{"compound": "SrBa2F6", "space_group": "No. 164", "method": "SevenNet-0 (machine-learned potential)", "atomic volume [Å³/atom]": 19.4}
{"compound": "Fe2CoPd", "space_group": "Cmcm", "method": "EAM (force field)", "GH [GPa]": 58.01, "isotropic Young's modulus in the Voigt–Reuss–Hill (VRH) scheme [GPa]": 157.1}